DFT results

Formula & Case & Functional & Remark & Result \\
\hline
Cl_ad on the (10-10) face of Ru & Cl coverage 1.4 atoms/nm², lowest-energy site & rev-vdW-DF2 & - & largest displacement of a host atom 0.07 Å; strain energy of the host lattice 0.07 eV \\
Si-terminated RhSi(011) (MnP type) with subsurface interstitial H & axes b < a < c, weakest-bound H of an adlayer of 10.1 atoms/nm² (8 per cell) moved below the surface to its most stable site 2.15 to 4.3 Å deep, other H atoms left on the surface & rev-vdW-DF2 & - & largest displacement of a host atom (in the cell, from all its H atoms together) 0.29 Å; strain energy of the host lattice (in the cell, from all its H atoms together) 0.96 eV \\
transition state for diffusion of C into the N-terminated ε-TaN(10-11) surface & between the most stable absorbed states of C at depths ≤ 2.15 Å and 2.15–4.3 Å, at 1.2 atoms/nm² & rev-vdW-DF2 & the saddle leads to a state with a displaced host atom & largest displacement of a host atom 0.98 Å; strain energy of the host lattice 1.95 eV \\
interstitial S in the subsurface of Si-terminated ZrSi2(021) & c shortest, b longest, 1.6 S atoms per nm², ground-state site no deeper than 2.58 Å & rev-vdW-DF2 & metastable, as a structure with a displaced host atom lies over 1 eV lower & largest displacement of a host atom 0.90 Å; strain energy of the host lattice 2.67 eV \\
transition-state structure for S diffusing into the Cu(100) slab & 1.7 sulfur atoms per square nanometre, between its most stable site on the surface and its most stable site 2.15 to 4.3 Å down & rev-vdW-DF2 & the saddle leads to a state with a displaced host atom & largest displacement of a host atom 0.55 Å; strain energy of the host lattice 2.22 eV \\
atomic C on the Al-terminated NiAl(100) surface & 1.5 C atoms/nm², most stable site & rev-vdW-DF2 & - & largest displacement of a host atom 0.24 Å; strain energy of the host lattice 0.17 eV \\
P_ad on the (100) face of Mo & P coverage 1.3 atoms/nm², lowest-energy site & rev-vdW-DF2 & - & largest displacement of a host atom 0.30 Å; strain energy of the host lattice 0.30 eV \\
transition state for diffusion of S into the Si-terminated C54-TiSi2(111) surface & axes a < b < c, 1.5 S atoms/nm², between its most stable site up to 2.15 Å deep and that 2.15 to 4.3 Å deep & rev-vdW-DF2 & the clean surface is partly reconstructed; the saddle leads to a state with a displaced host atom & largest displacement of a host atom 1.06 Å; strain energy of the host lattice 3.54 eV \\
the transition state for diffusion of C into the Sc-terminated ScSi(010) surface & axes c < a < b, 1.7 C atoms/nm², between its most stable site on the surface and that up to 2.15 Å deep & rev-vdW-DF2 & run without spin, though it may be magnetic & largest displacement of a host atom 0.77 Å; strain energy of the host lattice 1.08 eV \\
subsurface interstitial S under the Si/Ti-terminated TiSi(210) surface & axes b < c < a, 1.0 S atoms/nm², most stable site 2.15 to 4.3 Å deep & rev-vdW-DF2 & metastable, as a structure with a displaced host atom lies over 1 eV lower & largest displacement of a host atom 0.43 Å; strain energy of the host lattice 1.50 eV \\
transition-state structure for N diffusing into the Ti(0001) slab & 1.9 N atoms per nm², between the lowest-energy surface and subsurface (depth ≤ 2.15 Å) sites & rev-vdW-DF2 & magnetic, but relaxed without spin & largest displacement of a host atom 0.54 Å; strain energy of the host lattice 0.81 eV \\
subsurface O interstitial in Ru/Si-terminated RuSi(110) with the CsCl structure & O adlayer at 9.6 at./nm² (7 at./cell), most weakly held atom buried at its energetically preferred site 2.15–4.3 Å down, rest of the layer still on the surface & rev-vdW-DF2 & the layer reconstructs the surface, and other reconstructions may be lower; a whole plane shifted sideways, so it may depend on the slab's size & largest displacement of a host atom (in the cell, from all its O atoms together) 1.29 Å; strain energy of the host lattice (in the cell, from all its O atoms together) 5.59 eV \\